DFT results

* Ag3As2O7(011) (#62): r2SCAN work function 6.64 eV
* AlHf2(11-20) (#194): r2SCAN work function 4.30 eV
* Lu2Ca3Ge5(010) (#62): r2SCAN work function 3.42 eV
* Hf6Sn3C4 (P63/mmc), (0001) surface: PBEsol work function 5.00 eV
* AuTi2O(10-10) (#194): r2SCAN work function 3.72 eV
* Pt4Re3(10-10) (#176): r2SCAN work function 4.70 eV
* Tc2V2Ti(102) (#139): r2SCAN work function 4.10 eV
* Co2LaSi2(110) (#14), treated as non-magnetic: r2SCAN work function 3.00 eV
* ordered Hf0.8Ti0.2N(100) (#87): r2SCAN work function 2.73 eV
* Pt2SmGe2(112) (#129): r2SCAN work function 4.17 eV
* CsC6(0001) (#166): r²SCAN+rVV10 work function 2.24 eV
* Pb4Ac3(113) (#63): r²SCAN+rVV10 work function 3.63 eV
* Pd3Ta(011) (#59): r2SCAN work function 4.69 eV
* CoCaSi2(10-17) (#166): r2SCAN work function 3.67 eV
* RhB(10-13) (#194): r²SCAN+rVV10 work function 4.82 eV
* Ru7TiO16(100) (#71): r2SCAN work function 5.77 eV
* ErPdGa2 (Cmcm), (010) surface, another cut: r2SCAN work function 3.52 eV
* InSnNb2S4 (P-3m1), (0001) surface: r²SCAN+rVV10 work function 6.13 eV
* Ru7TaTi6(3-2-12) (#148): r2SCAN work function 4.59 eV
* Mn3B(041) (#63): r2SCAN work function 4.04 eV
* Zr5N6(11-23) (#194): r2SCAN work function 2.79 eV
* Ga2Ni2Ge(11-20) (#156), treated as non-magnetic: r2SCAN work function 4.72 eV
* Be3Cu2Pd(10-12) (#164): r2SCAN work function 5.04 eV
* Au2Pt7Mn3(110) (#20): r2SCAN work function 5.12 eV